Simulation summary

[DFT (r2SCAN)] Rb3KGa4H4 (rubidium potassium gallium hydride) (Pm, No. 6): mean Rb–neighbor distance (4 nearest neighbors) = 2.854 Å